First-principles data

[SOGGA11] RbAgZnSe2 (C2/m), cadmium-for-silver substitution, 1 out of 6: computed largest energy gap near the Fermi level = 1.493 eV, computed ε(lowest unoccupied) − ε(highest occupied) = 0.000 eV
[MACE-MPA-0 (machine-learned potential)] Zr4NiZn3 (P4/mmm), Cd substituting for Zn (site 2 of 2), 1 in 12: substitution energy = 0.66 eV
[PBEsol] Ba2Ti6O13 (C2/m): near-Fermi-level density of states (DOS, window half-width ≈ 0.4 eV) = 0.311 states/eV per atom
[r2SCAN] Mn2Ga2Si (P-3m1), (0001) surface, 14.9 Å film: magnetic moment = 1.02 μB per atom